Calculations on Ba$_3$CaRu$_2$O$_9$ (space group P-3m1, trigonal) with r2SCAN meta-GGA yield an electronic density of states near the Fermi level (within about 0.4 eV) of 0.605 states/eV per atom.

Calculations on phosphorus at the nitrogen position (site 2 of 5) in Zr$_5$Ti$_3$N$_8$ (space group P4/mmm, tetragonal) (doped with 12.5% phosphorus) with r2SCAN+SOC yield an electronic density of states near the Fermi level (within about 0.4 eV) of 0.413 states/eV per atom.

With r2SCAN meta-GGA, we obtain for a neutral nitrogen vacancy (site 1 of 2) in Zr$_8$Ga$_4$CN$_3$ (space group P-3m1, trigonal) (48-site supercell) an electronic density of states near the Fermi level (within about 0.4 eV) of 0.393 states/eV per atom.

With HSE06 hybrid DFT, we obtain for a neutral Cl-on-Tc antisite in TcCl3 (space group C2/m) (32-atom cell) (remark: doubtful: a missing or small moment may come from starting with too little spin, or none) an electronic density of states near the Fermi level (within about 0.4 eV) of 0.346 states/eV per atom.

With HSE06 hybrid DFT, we obtain for zinc at the silver position (site 3 of 3) in Ba$_6$Ag$_5$Ga (space group C2/m, monoclinic) (1 of 10 replaced) an electronic density of states near the Fermi level (within about 0.4 eV) of 0.697 states/eV per atom.

Calculations on a neutral nitrogen interstitial defect in CaCu$_7$O$_{12}$ (space group Im-3, cubic) (40-site supercell) with DFT (PBEsol) yield an electronic density of states near the Fermi level (within about 0.4 eV) of 0.476 states/eV per atom.

Calculations on Cl substituting for O in La2BiO2 (space group I4/mmm) (1 in 10) with DFT (PBEsol) (remark: doubtful: the average over energy may be far from the value at the Fermi level itself, and can even change the other way) yield an electronic density of states near the Fermi level (within about 0.4 eV) of 0.166 states/eV per atom.

With HSE06 hybrid DFT, we obtain for a neutral nitrogen interstitial defect in MgIrPtZn (space group F-43m, cubic) (32-site supercell) an electronic density of states near the Fermi level (within about 0.4 eV) of 0.270 states/eV per atom.